Computed values

1. W2HfS5Te [Cm]: r²SCAN+rVV10 (remark: doubtful) average electron effective mass 2.03 mₑ
2. tetragonal Ag4SF2 [I4/mmm, tetragonal]: rev-vdW-DF2 average electron effective mass 0.47 mₑ
3. cubic NaK2NF6 [Fm-3m, cubic]: HSE06 average electron effective mass 1.38 mₑ
4. cubic pyrochlore calcium pyrotantalate, uniaxial [110] strain of -1%: r2SCAN average electron effective mass 0.70 mₑ
5. triclinic CH3F2NOS [P-1, triclinic]: HSE06+D3(BJ) average electron effective mass 1.01 mₑ
6. rhombohedral cadmium cyanamide [R-3m, rhombohedral], (0001) in-plane biaxial strain of -2.4%: GLLB-SC average electron effective mass 0.73 mₑ
7. monoclinic C5H13Cl3N2Cd [P2_1, monoclinic], in the C5H13Cl3N2Zn lattice: HSE06+D3 average electron effective mass 1.24 mₑ
8. orthorhombic Al3InAsPSb2 [I2_12_12_1, orthorhombic]: r2SCAN average electron effective mass 0.22 mₑ
9. rhombohedral Sc6MoO12 (scandium molybdenum oxide) [R-3, rhombohedral]: r2SCAN (remark: doubtful) average electron effective mass 4.58 mₑ
10. orthorhombic ZnCd2SSe2 [Cmc2_1, orthorhombic]: PBEsol average electron effective mass 0.09 mₑ
11. orthorhombic inverse perovskite Sr3SiO, (001) in-plane biaxial strain of +2.4%: PBEsol average electron effective mass 0.15 mₑ
12. rhombohedral NaScTi2O6 (sodium scandium titanium oxide) [R3, rhombohedral]: r2SCAN (remark: doubtful) average electron effective mass 1.64 mₑ